Computed values

When SnSrF4 (P4/nmm, no. 129) is calculated with r2SCAN+rVV10, the magnetization M is 0.0 μB per atom. When Mg3Ag2K2Br10 (C2/m, no. 12) is calculated with r2SCAN+rVV10, the magnetization M is 0.0 μB per atom. We ran r2SCAN on Pd2Nd2Ca (R-3, no. 148) (remark: 4f moments left out) and found that its magnetization M is 0.0 μB per atom. We ran r2SCAN on LaCuTe2 (Pnma) and found that its magnetization M is 0.0 μB per atom. We ran r2SCAN on HfIn2Rb2O6 (C2/m, no. 12) and found that its magnetization M is 0.0 μB per atom. We ran r2SCAN+rVV10 on beta-cadmium indium selenide (I-4, no. 82) and found that its magnetization M is 0.0 μB per atom. When Sr2PN3 (Cmcm, no. 63) is calculated with r2SCAN, the magnetization M is 0.0 μB per atom. When lithium monoarsenide (LiAs) (P21/c, no. 14) is calculated with r2SCAN, the magnetization M is 0.0 μB per atom. When AcCo2Ge2 (I4/mmm) is calculated with r2SCAN, the magnetization M is 0.0 μB per atom. When Er4Li2H4S5 (R-3m, no. 166) is calculated with PBEsol (remark: 4f moments left out), the magnetization M is 0.0 μB per atom. We ran PBE on BaMgAs (P4/nmm) and found that its magnetization M is 0.0 μB per atom. When TmAsO4 (I41/amd) is calculated with r2SCAN (remark: 4f moments left out), the magnetization M is 0.0 μB per atom.